Task: estimate the DFT (PBE) result for BAlAsSb (Pmm2).
Answer: shear modulus (Hill average) 47.98 GPa and Young's modulus (Hill average) 118.5 GPa

Task: estimate the DFT (PBE) result for NdMn2In9 (Cmmm).
Answer: formation energy 0.0 eV per atom